DFT results

Pt2Si in I4/mmm, free-standing 0.33 nm thick (101) film, 3 atomic layers, both faces Pt-terminated and cut 0.82 Å above the next Si layer, 300 K, current along [1-1-1] by RPBE on rescaled r2SCAN geometries (remark: not checked against measurements) => ballistic-limit G/W (chemical potential shift Δμ = -0.2 eV) 4.46 G₀/nm, ballistic-limit G/W (chemical potential shift Δμ = -0.1 eV) 4.35 G₀/nm, ballistic-limit G/W (chemical potential shift Δμ = +0.1 eV) 3.15 G₀/nm, ballistic-limit G/W (chemical potential shift Δμ = +0.2 eV) 2.57 G₀/nm
Pt in Fm-3m, free-standing 1.13 nm thick (111) film, 5 atomic layers, with 7.5 F atoms/nm² adsorbed in an ordered layer on the top face, 300 K, current along [1-21] by r2SCAN on rescaled PBEsol geometries (remark: not checked against measurements) => width-normalised Sharvin conductance G_Sh/W 22.2 G₀/nm, Sharvin conductance per unit cross section G_Sh/A 1.51 ×10¹⁵ S/m², ballistic conductance per unit area relative to bulk 0.733, bulk-normalized conductivity (CRTA, same τ as bulk) 0.500, ballistic conductance normalised by that of the bare film for the same transport direction 0.849
cobalt monosilicide (CoSi) in No. 198, unsupported (111) film with a thickness of 0.76 nm, made, non-symmetric slab of 12 atomic layers, top terminated by Co at 0.71 Å above the next Si plane, ordered Cl adsorbate layer at 3 atoms/nm² on that face, 300 K, conduction along [1-21] by r²SCAN (remark: not checked against measurements; magnetic here, unlike the bulk, perhaps spuriously; functionals differ widely on its moments) => width-normalised Sharvin conductance G_Sh/W 1.45 G₀/nm, Sharvin conductance per unit cross section G_Sh/A 0.148 ×10¹⁵ S/m², ballistic conductance per unit area relative to bulk 2.22, bulk-normalized conductivity (CRTA, same τ as bulk) 3.02, G↑/(G↑ + G↓) in the ballistic limit (↑ = majority spin) 98 %, ballistic conductance normalised by that of the bare film for the same transport direction 0.816
iridium monosilicide (IrSi) in No. 62, unsupported (100) film with a thickness of 1.94 nm, made, 21-atomic-layer slab, both surfaces Si-terminated, unrelaxed spacing of 1.00 Å to the subsurface Ir layer, T = 300 K, transport along [010] by RPBE on rescaled r2SCAN geometries (remark: not checked against measurements) => width-normalised Sharvin conductance G_Sh/W 15.3 G₀/nm, Sharvin conductance per unit cross section G_Sh/A 0.606 ×10¹⁵ S/m², ballistic conductance per unit area relative to bulk 0.897, bulk-normalized conductivity (CRTA, same τ as bulk) 0.763
hafnium nitride (HfN) in No. 225, unsupported (100) film with a thickness of 0.45 nm, made, 2-layer slab at 300 K, current in the [001] direction by r²SCAN (remark: not checked against measurements) => width-normalised Sharvin conductance G_Sh/W 7.31 G₀/nm, Sharvin conductance per unit cross section G_Sh/A 1.26 ×10¹⁵ S/m², ballistic conductance per unit area relative to bulk 1.17, bulk-normalized conductivity (CRTA, same τ as bulk) 0.815
titanium aluminide (TiAl) in No. 123, unsupported (110) film with a thickness of 1.83 nm, made, four-atom-cell indexing, 13 atomic layers, symmetric Al termination, T = 300 K, current direction [1-10] by RPBE on rescaled r2SCAN geometries (remark: not checked against measurements; functionals differ widely on its moments) => ballistic-limit G/W (chemical potential shift Δμ = -0.2 eV) 16.9 G₀/nm, ballistic-limit G/W (chemical potential shift Δμ = -0.1 eV) 16.3 G₀/nm, ballistic-limit G/W (chemical potential shift Δμ = +0.1 eV) 16.8 G₀/nm, ballistic-limit G/W (chemical potential shift Δμ = +0.2 eV) 16.3 G₀/nm
rhodium silicide (RhSi) in No. 62, unsupported (010) film with a thickness of 0.93 nm, made, 6-layer slab at 300 K, current in the [001] direction by PBEsol on rescaled r2SCAN geometries (remark: not checked against measurements) => ballistic-limit G/W (chemical potential shift Δμ = -0.2 eV) 2.79 G₀/nm, ballistic-limit G/W (chemical potential shift Δμ = -0.1 eV) 2.53 G₀/nm, ballistic-limit G/W (chemical potential shift Δμ = +0.1 eV) 2.28 G₀/nm, ballistic-limit G/W (chemical potential shift Δμ = +0.2 eV) 2.56 G₀/nm
titanium disilicide (TiSi2) in No. 63, unsupported (001) film with a thickness of 1.07 nm, made, 6-layer slab at 300 K, current in the [100] direction by r²SCAN (remark: not checked against measurements) => ballistic-limit G/W (chemical potential shift Δμ = -0.2 eV) 6.65 G₀/nm, ballistic-limit G/W (chemical potential shift Δμ = -0.1 eV) 5.99 G₀/nm, ballistic-limit G/W (chemical potential shift Δμ = +0.1 eV) 4.56 G₀/nm, ballistic-limit G/W (chemical potential shift Δμ = +0.2 eV) 4.14 G₀/nm
triniobium aluminide (Nb3Al) in No. 223, unsupported (100) film with a thickness of 1.76 nm, made, 13-layer slab, Al/Nb-terminated on both sides, transport along the lower-conductivity in-plane <100> direction at 300 K by PBEsol on rescaled r2SCAN geometries (remark: not checked against measurements; functionals differ widely on its moments) => width-normalised Sharvin conductance G_Sh/W 9.74 G₀/nm, Sharvin conductance per unit cross section G_Sh/A 0.433 ×10¹⁵ S/m², ballistic conductance per unit area relative to bulk 0.448, bulk-normalized conductivity (CRTA, same τ as bulk) 0.280
Cu in Fm-3m, free-standing 1.14 nm thick (110) film, 9 atomic layers, with 5.5 H atoms/nm² adsorbed in an ordered layer on the top face, 300 K, current along [1-10] by r²SCAN (remark: not checked against measurements) => width-normalised Sharvin conductance G_Sh/W 10.9 G₀/nm, Sharvin conductance per unit cross section G_Sh/A 0.745 ×10¹⁵ S/m², ballistic conductance per unit area relative to bulk 0.634, bulk-normalized conductivity (CRTA, same τ as bulk) 0.396, ballistic conductance normalised by that of the bare film for the same transport direction 0.637
zirconium trialuminide (Al3Zr) in No. 139, unsupported (101) film with a thickness of 2 nm, made, D0₂₃ structure, symmetric Al-terminated slab of 41 layers, cut 0.49 Å above the next Al atomic plane, T = 300 K, transport direction [010] by r²SCAN (remark: not checked against measurements) => width-normalised Sharvin conductance G_Sh/W 9.37 G₀/nm, Sharvin conductance per unit cross section G_Sh/A 0.364 ×10¹⁵ S/m², ballistic conductance per unit area relative to bulk 0.835, bulk-normalized conductivity (CRTA, same τ as bulk) 0.456
Al-Ir compound Al3Ir in No. 194, unsupported (0001) film with a thickness of 1.93 nm, made, 15 atomic planes, both surfaces ending in Al 1.32 Å above the adjacent Al/Ir plane as cut, [11-20] transport direction, at 300 K by PBEsol on rescaled r2SCAN geometries (remark: not checked against measurements) => width-normalised Sharvin conductance G_Sh/W 8.81 G₀/nm, Sharvin conductance per unit cross section G_Sh/A 0.353 ×10¹⁵ S/m², ballistic conductance per unit area relative to bulk 1.32, bulk-normalized conductivity (CRTA, same τ as bulk) 1.37, G↑/(G↑ + G↓) in the ballistic limit (↑ = majority spin) 61 %